DFT results

Compound  Symmetry  Case  Method  Result
MgC2  P42/mnm  -0.5% biaxial strain in the (001) plane  DFT-PBEsol  lowest optical phonon at the zone centre (negative if imaginary) -106.3 cm⁻¹; mean electronic relative permittivity 4.278; long-wavelength refractive index (mean over directions) 2.068; birefringence (extraordinary less ordinary index) -0.175
tetragonal Na2RbPS4  I-42m, no. 121  -  DFT-PBEsol  hole mass (harmonic mean over directions) 1.919 m_e; shear modulus (Hill average) 9.69 GPa; Young's modulus (Hill average) 25.64 GPa; elastic constant C11 51.22 GPa; elastic constant C12 17.24 GPa
orthorhombic HfSnO4  Cmmm, no. 65  (001) plane strained biaxially by -4.5%, remaining dimensions unchanged  PET-OMAD-S (machine-learned potential)  energy relative to the unstrained cell 75.40 meV/atom; mean in-plane stress, positive in tension -24.36 GPa
tetragonal LuPd2Ga2  I4/mmm, no. 139  -  MS2  density of states within about 0.2 eV of the Fermi level 0.576 states/eV per atom